DFT results

B3LYP gives cubic PTO (Pmmm initial structure) a calculated smallest direct gap of 3.185 eV.

DFT (r2SCAN) predicts that SnSe2O6 (#205) has a calculated smallest direct gap of 3.804 eV.